| Crystal | Case | Theory | Remark | Result |
|---|---|---|---|---|
| thermal ALD of Rh on Rh(111) using sequential pulses of Rh(hfac)(CO)₂, NH₃ and H₂ | doses: 10 Pa for 2 s then 100 Pa for 10 s then 100 Pa for 10 s, with 5 s purges, hfac: hexafluoroacetylacetonate | a mean-field microkinetic model on rev-vdW-DF2 (worse than guessing on published processes) | this model missed its lab check; the model has no sink for the precursor's carbon, so any that stays limits growth; the precursor may go on decomposing, so the real window may end far lower; the film may be impure | T_min of the ALD window (scan range 50–400 °C) 200 °C |
| thermal ALD of Ru on Ru(0001) from RuCp2, then O3 | doses: 10 Pa for 2 s then 100 Pa for 10 s, with 5 s purges | a mean-field microkinetic model on optB88-vdW//rev-vdW-DF2 (worse than guessing on published processes) | this model missed its lab check; the model has no sink for the precursor's carbon, so any that stays limits growth | T_min of the ALD window (scan range 50–400 °C) 375 °C |
| Ir thermal ALD on Ir(111) with Ir(CH₂CHCH₂)₃ as the precursor and H₂O as the co-reactant | doses: 10 Pa for 2 s then 100 Pa for 10 s, with 5 s purges | a mean-field microkinetic model on optB88-vdW//rev-vdW-DF2 (worse than guessing on published processes) | this model missed its lab check; the precursor already loosens a ligand as it lands; the model has no sink for the precursor's carbon, so any that stays limits growth | T_min of the ALD window (scan range 50–400 °C) 225 °C |
| thermal ALD of Mo on Mo(110) from Mo(C6H6)2, then H2O2 | doses: 10 Pa for 2 s then 100 Pa for 10 s, with 5 s purges | a mean-field microkinetic model on RPBE//rev-vdW-DF2 (worse than guessing on published processes) | this model missed its lab check; the model has no sink for the precursor's carbon, so any that stays limits growth; saturation is unsure, as dense layers rebuild the surface; near this end, the lack of growth may be false, as a ligand can't leave in the model | T_min of the ALD window (scan range 50–400 °C) 150 °C |
| thermal ALD of RhSi on Si-terminated MnP-type RhSi(011) (b < a < c) using [RhCl(PF₃)₂]2 followed by SiH₃CH₃ | doses: 10 Pa for 2 s then 100 Pa for 10 s, with 5 s purges | a mean-field microkinetic model on optB88-vdW//rev-vdW-DF2 (worse than guessing on published processes) | this model missed its lab check; growth from the precursor alone may be false; some by-products' volatility is assumed; saturation is unsure, as dense layers rebuild the surface; a dose's limit may be the assumed depth at some temperatures | T_min of the ALD window (scan range 50–400 °C) 350 °C; T_max of the ALD window (temperature scan from 50 to 400 °C) 350 °C |